DFT results

According to MACE-MPA-0 (machine-learned potential), a Fe dopant on a Ga site in GaAg₂GeTe₄ (I4̄) (1 out of 4) has a substitution energy of 0.93 eV.